zirconium hafnium chromium selenide (ZrHfCrSe) in No. 38 ((1+1) SL) was studied in DFT-LDA, where its density of states within about 0.4 eV of the Fermi energy equals 0.795 states/eV per atom.
ordered Sr₀.₅Ca₀.₅IrO₃ in No. 12 ((2+2) SL) was studied in vdW-DF-cx, where its density of states within about 0.4 eV of the Fermi energy equals 0.513 states/eV per atom, its spin polarisation near the Fermi level equals -2.50 % and its max. atomic spin moment ms equals 0.299 Bohr magnetons.
intermetallic NbMo₂ in No. 164 was studied in HISS+SOC, where its density of states within about 0.4 eV of the Fermi energy equals 0.426 states/eV per atom.
intermetallic TaNbWAl in No. 99 ((1+1) SL) was studied in HSE, where its density of states within about 0.4 eV of the Fermi energy equals 0.430 states/eV per atom.
MnCu₂Ag₂ZnAl₂ in No. 123 ((2+2) SL) was studied in MS0, where its density of states within about 0.4 eV of the Fermi energy equals 0.318 states/eV per atom, its spin polarisation near the Fermi level equals -21.13 % and its max. atomic spin moment ms equals 3.873 Bohr magnetons.
A15 Ti₃Pd was studied in optB86b-vdW, where its density of states within about 0.4 eV of the Fermi energy equals 1.372 states/eV per atom.
MnRuAs₂P₂ in No. 10 ((1+1) SL) was studied in MS-PBEl, where its density of states within about 0.4 eV of the Fermi energy equals 0.263 states/eV per atom, its spin polarisation near the Fermi level equals -76.23 % and its max. atomic spin moment ms equals 1.204 Bohr magnetons.
Within r²SCAN, intermetallic AuCuCoSn in No. 47 is found to have a density of states within about 0.4 eV of the Fermi energy of 0.569 states/eV per atom.
platinum palladium silicide (PtPdSi) in No. 129 was studied in SCAN, where its density of states within about 0.4 eV of the Fermi energy equals 0.231 states/eV per atom.
intermetallic Zr₃Ru₂Ir in No. 123 was studied in HSE12s, where its density of states within about 0.4 eV of the Fermi energy equals 0.381 states/eV per atom.
Within HSE, intermetallic Mg₂LiY in No. 123 ((2+2) SL) is found to have a density of states within about 0.4 eV of the Fermi energy of 0.543 states/eV per atom.
intermetallic Zr₂Ta₂FeCo in No. 90 ((1+1) SL) was studied in GGA-PBEsol, where its density of states within about 0.4 eV of the Fermi energy equals 1.175 states/eV per atom.
hafnium nitride (Hf₃N) in No. 167 was studied in WC, where its density of states within about 0.4 eV of the Fermi energy equals 0.665 states/eV per atom.
lanthanum nickel germanide (LaNiGe₂) in No. 63 was studied in GGA-PBEsol, where its density of states within about 0.4 eV of the Fermi energy equals 0.441 states/eV per atom.
MgAuB4 in P6/mmm (2 + 2 superlattice) was studied in WC, where its density of states within about 0.4 eV of the Fermi energy equals 0.274 states/eV per atom.
ZrTiSi4 in Amm2 (1 + 1 superlattice) was studied in GGA-PBEsol, where its density of states within about 0.4 eV of the Fermi energy equals 0.280 states/eV per atom.